| formula | symmetry | method | remark | result |
|---|---|---|---|---|
| Mn2CoGa | F-43m | PBEsol | doubtful | volume 11 Å³/atom |
| HfZrSnSe6 | R3 | PBEsol | - | density of states within about 0.2 eV of the Fermi level 0.154 states/eV per atom |
| CoPtNiSi3 | R3m | SG4 | - | calculated band gap 0.0 eV |
| Co2Pt8ZnCd | I4/mmm | MACE-MPA-0 (machine-learned potential) | - | transverse speed of sound in a polycrystal 2.108 km/s; elastic Debye temperature 285.6 K |